Computed values

Crystal  Space group  System  Method  Remark  Result
PdLaP  #194  -  HSE  doubtful: it includes the strain energy of another functional's geometry  formation energy -1.53 eV per atom
Cu₈PtFe₂  #12  -  PET-OMat-S (machine-learned potential)  -  bulk modulus 152 GPa
Hg₂Cd₂SeTe₃  #38  -  r²SCAN  -  volume 33.9 Å³ per atom
delta-WN  P-6m2  +1.5% uniaxial strain along [0001]  r2SCAN-L  -  density of states within about 0.2 eV of the Fermi level 0.548 states/eV per atom; mean Fermi velocity 6.785 10⁵ m/s; energy relative to the unstrained cell 2.599 meV/atom; uniaxial stress, positive in tension 6.995 GPa
Al₃Ni₅  #156  ferromagnetic  HSE  -  density of states within about 0.4 eV of the Fermi level 0.354 states/eV per atom; spin polarisation near the Fermi level -20.81 %; largest spin moment on one atom 1.069 μB
HfTi3O8  Cm  +2% biaxial strain in the (100) plane, other dimensions held  DFT-LDA  -  calculated smallest direct gap 2.506 eV
GaIn₃Se₃S  #160  [11-20]–[0001] shear strain: +3.6%  vdW-DF2  -  hole mass (harmonic mean over directions) 0.134 m_e
Co₆IrNb  #123  -  GGA-PBEsol  -  density 11.64 g/cm³; mean distance to the nearest neighbour 2.503 Å; lattice constant a 3.565 Å; lattice constant c 7.171 Å; mean distance from the Nb site to its 12 nearest neighbours 2.546 Å
C5H10N2Te2  C2/c  at 6 GPa  optB88-vdW  -  calculated band gap 0.97 eV
Zr₂S₃Se  #42  -  GFN1-xTB (tight binding)  -  density of states within about 0.2 eV of the Fermi level 1.487 states/eV per atom
Mo₂CAs  #25  -  MACE-MPA-0 (machine-learned potential)  doubtful: it relaxed to a cell whose proportions differ from the given one's by over 8%; without LO-TO splitting  highest zone-center phonon frequency 521 cm⁻¹
Cs2NaP  P63/mmc  -  B1WC  -  volume 37.4 Å³ per atom